First-principles data

Calculations on ErLiGe in P-62m, hexagonal with r2SCAN yield an elastic constant (C11) of 120 GPa, an elastic constant (C12) of 27.6 GPa, an elastic constant (C13) of 39.6 GPa, an elastic constant (C33) of 151 GPa and an elastic constant (C44) of 68.9 GPa. Calculations on O3-ScNaO2 in R-3m, rhombohedral with r2SCAN yield an elastic constant (C11) of 288 GPa, an elastic constant (C12) of 72.1 GPa, an elastic constant (C13) of 41.2 GPa, an elastic constant (C33) of 182 GPa, an elastic constant (C44) of 55.2 GPa and an elastic constant (C14) of -1.4 GPa.